{"compound": "the third intermediate in the aqueous oxidation of the Ge-Si bond of Ge(OH)F2-SiH3 (a cluster model of SiGe) by H2O2", "system": "3 further explicit waters, etchant at 1 mol/L, multistep oxidation; at this point: with the bond broken and nothing in its place", "method": "ωB97M-V/SMD//B3LYP-D4", "net atomic charge of the germanium centre from intrinsic atomic orbitals [e]": 0.96, "leaving Si atom charge (IAO) [e]": 1.04}
{"compound": "amorphous InGaZnO_x (In/Ga/Zn molar ratio 10/1/1)", "system": "Ga atom (bonded to 6 O; to 5 O without the defect; 2.84 Å from the defect) at interstitial H (charge -1; as a hydroxyl; nearest metals In at 2.5 Å, In at 2.7 Å, In at 2.8 Å, Ga at 2.8 Å and Ga at 2.9 Å)", "method": "LAK on r²SCAN geometries", "remark": "such values missed their lab check; a learned potential made the glass; it may ionize in a larger cell; metals trap two of the electrons, and in HSE06 such forms are almost never as stable as charge +1", "nuclear quadrupole coupling constant C_Q of ⁷¹Ga [MHz]": 19.4}
{"compound": "5-atom cobalt cluster supported on α-cristobalite SiO2(101) with Si-H groups at a coverage of 4.9 nm⁻²", "system": "lowest form found, unreacted with the surface", "method": "r²SCAN+rVV10", "remark": "this method missed its lab check; may include a change of the surface itself; rests on an intact structure that is metastable against reacting with the surface; the heaped form may be barely stable, or a saddle", "island binding energy per atom with respect to well-separated adatoms (> 0 if bound) [eV]": 1.87, "binding energy of one atom to the rest of the adsorbed cluster, relative to an isolated adatom (positive if bound) [eV]": 1.59, "energy released per atom on forming the adsorbed cluster from free gas-phase atoms (positive if exothermic) [eV]": 2.31, "fragmentation energy into adsorbed clusters of 3 and 2 atoms [eV]": 2.23}
{"compound": "bilayer of GaSe-type Ga2SeTe (Te-Ga-Ga-Se from the bottom) on SnSe2 in AbC BaaB stacking", "system": "sites lettered from the bottom, anions in capitals, strained to a common lattice", "method": "rev-vdW-DF2", "remark": "not checked against measurements; rough, as the gap is nearly or fully closed; sensitive to the choice of valence shells", "energy relative to AbC AccA stacking [meV per unit cell]": 16.74, "vertical distance between the nearest atomic planes of adjacent layers [Å]": 3.230}
{"compound": "fluorinated monoclinic HfO2(001), with 7.6 bridging F per nm², after adsorbing 7.6 HF per nm²", "system": "reaction HF(g) → HF(surface, split or whole), 1.05 nm² cell", "method": "HSE06//r²SCAN+rVV10", "remark": "not checked against measurements; a rebuilt layer, which a real surface needn't reach; the starting surface has a lower form", "integral reaction energy at this coverage, averaged from zero coverage [eV]": -1.17, "mean reaction energy between 5.7 nm⁻² and this coverage [eV]": -0.91}
{"compound": "β-Ga2O3", "space_group": "C2/m, monoclinic", "system": "pair made of a sulfur dopant on an oxygen site and a vacancy on the gallium sublattice, on the Ga site with 4 O neighbours at a mean 1.84 Å and the O site with 3 Ga neighbours at a mean 1.87 Å, net spin 0 μB at charge +1 and 1 μB at charge 0", "method": "DD-r²SCAN + one-dimensional multiphonon theory with HSE06 coupling", "remark": "one charge is never the lowest (negative U); the same atoms are lower as another defect; a lower electronic state was found; it has rearranged away from the named sites; the host also self-traps holes; such values missed their lab check badly, and real capture can be far faster", "σp (direct multiphonon, 300 K, q = 0) [cm²]": 2.4e-21}
{"compound": "pristine copper (100) substrate", "system": "surface Cu atom (bonded to 8 Cu, and to Cl of the adsorbate; 0.1 Å above the adsorbate-free surface's top heavy atom; one of 4 alike) beside adsorbed atomic Cl, coverage 0.99 per nm²", "method": "r²SCAN ΔSCF on r²SCAN+rVV10 geometries", "Cu 2p3/2 core-level binding energy (CLBE, Fermi-level reference, aligned to one measured peak) [eV]": 932.52, "XPS chemical shift of Cu 2p3/2 from the substrate component [eV]": -0.29, "Cu 2p3/2 CLS in the initial-state approximation, relative to the substrate peak [eV]": -0.59, "final-state component of the Cu 2p3/2 CLS (referenced to the substrate line) [eV]": 0.30}
{"compound": "amorphous indium-zinc oxide (5:1 In:Zn)", "system": "O atom (bonded to 4 In; 3.68 Å from the defect) at interstitial H (charge -1; as a hydroxyl; nearest metals Zn at 2.4 Å, Zn at 2.4 Å, Zn at 2.5 Å, In at 2.5 Å and In at 3.1 Å)", "method": "r²SCAN", "remark": "such values missed their lab check; a learned potential made the glass; metals trap two of the electrons, and in HSE06 such forms are almost never as stable as charge +1; includes a lasting rearrangement of the glass; the sign means little, as η is near 1", "NQCC C_Q for ¹⁷O [MHz]": -1.95, "EFG asymmetry parameter η": 0.93}